Simulation summary

Within transition-state theory on r2SCAN+rVV10, the reaction O-H* + HfCpCl3 → O-Hf(C5H5)Cl2* + HCl (HfCpCl3 = trichloro(cyclopentadienyl)hafnium) at a full inhibitor layer of (dimethylamino)trimethylsilane (bound by SiMe3(NMe2) + H* → SiC3H9* + C2H7N; 2.8 per nm²), less one molecule per cell, on non-crystalline SiO$_{2}$ with 4.1 surface OH groups per square nanometer (surface cell area 1.45 nm², p = 10 Pa) (remark: not checked against measurements; one patch of a glass that a learned potential made; the slab has a lower form; with estimated vibrations) is found to have a log10 of the rate constant of desorption of the gaseous product in s⁻¹ (250 °C) of 12.5 and a log10 of the reaction probability per collision (250 °C) of -6.0.